Simulation summary

Within r²SCAN, W at the (11-23)[1-100] symmetric tilt grain boundary in hcp Ru (substituting on the most open Ru site, one solute atom per 0.83 nm²) (remark: this method missed its lab check) is found to have an energy change on moving the solute from a substitutional site in bulk Ru to the segregation site of -0.30 eV.